- a-InGaZnO<sub>4</sub> (cooling rate 270 K/ps), O atom (bonded to 1 In, 2 Ga and 1 Zn; 3.26 Å from the defect) at interstitial H (charge -1; as a hydroxyl; nearest metals Ga at 2.2 Å, Ga at 2.3 Å, Ga at 2.6 Å, Zn at 2.7 Å and Ga at 2.8 Å): DFT (r2SCAN) (remark: not checked against measurements; a learned potential made the glass; metals trap two of the electrons, and in HSE06 such forms are almost never as stable as charge +1; includes a lasting rearrangement of the glass; without the cell's charged background, about 0.2 eV higher per unit of positive charge; with the core hole its sign may differ) O 1s binding energy shift without final-state effects, relative to the O average in the defect-free film 0.59 eV, O 1s binding energy shift in the initial-state approximation, relative to the same atom without the defect 0.02 eV